Simulation summary

We ran r²SCAN on bcc Mo asymmetric Σ75 (3 -4 0)/(2 -11 10) GB, 52.2° misorientation, with interstitial O (stability rank 119 (of 142 sites, from the most stable down) by ML interatomic potential, 0.67 solute atoms per nm² of area) (remark: not checked against measurements) and found that its segregation energy from its most stable site in bulk Mo (negative if bound) is -0.77 eV.